Formula & Symmetry & Functional & Result \\
\hline
K2U2VSe6 & C2/m & r2SCAN+rVV10 & abs(CQ) for V 2.53 MHz; highest ν_NQR(V) 0.543 MHz \\
Ga2GeTe4 & I-42m & r2SCAN+rVV10 & abs(CQ) for Ge 8.26 MHz; highest ν_NQR(Ge) 1.38 MHz; principal component of the electric field gradient at the tellurium site -27.7 ×10²¹ V/m²; Te-site field-gradient asymmetry parameter 0.51 \\
Sc8As3Te4S & R-3m & r2SCAN & abs(CQ) for S 0.625 MHz; highest ν_NQR(S) 0.313 MHz \\
ordered Zr0.5Ti0.5I3 & C2/m & r2SCAN+U+rVV10 & abs(CQ) for Ti 31.9 MHz; highest ν_NQR(Ti) 6.57 MHz \\
Mg2NF & I41/amd & r2SCAN & abs(CQ) for N 0.011 MHz; highest ν_NQR(N) 0.009 MHz; principal component of the electric field gradient at the fluorine site -1.52 ×10²¹ V/m²; F-site field-gradient asymmetry parameter 0.00 \\
Ti2Pd2Zn3 & C2/m & r2SCAN & abs(CQ) for Pd 95.9 MHz; highest ν_NQR(Pd) 27.0 MHz \\
Na2MnGeF6 & R3 & r2SCAN+U & abs(CQ) for Ge 6.63 MHz; highest ν_NQR(Ge) 1.10 MHz \\
Cr2VMoO6 & R3 & r2SCAN+U & abs(CQ) for Mo 0.122 MHz; highest ν_NQR(Mo) 0.037 MHz \\
BaAu2BiAs & P21/m & r2SCAN+rVV10 & abs(CQ) for Bi 504 MHz; highest ν_NQR(Bi) 83.5 MHz; principal component of the electric field gradient at the arsenic site -5.29 ×10²¹ V/m²; As-site field-gradient asymmetry parameter 0.53; abs(CQ) for As 39.7 MHz; highest ν_NQR(As) 20.8 MHz \\
LiCr(PO4)(OH) & P-1 & r2SCAN+U & abs(CQ) for H 0.246 MHz; highest ν_NQR(H) 0.189 MHz; principal component of the electric field gradient at the phosphorus site -0.89 ×10²¹ V/m²; P-site field-gradient asymmetry parameter 0.08 \\
Rb2InBr3 & C2/c & r2SCAN+rVV10 & abs(CQ) for In 126 MHz; highest ν_NQR(In) 21.0 MHz \\
SrCu2In & R-3m & r2SCAN & abs(CQ) for Cu 31.1 MHz; highest ν_NQR(Cu) 15.5 MHz; principal component of the electric field gradient at the indium site 15.0 ×10²¹ V/m²; In-site field-gradient asymmetry parameter 0.00; abs(CQ) for In 281 MHz; highest ν_NQR(In) 46.8 MHz \\